According to r2SCAN+U, Cu3WO6 (Pa-3) has a rigidity modulus of 60 GPa and an E of 157 GPa.

According to r2SCAN+U, MgVO3 (Cmcm) has a rigidity modulus of 37 GPa and an E of 100 GPa.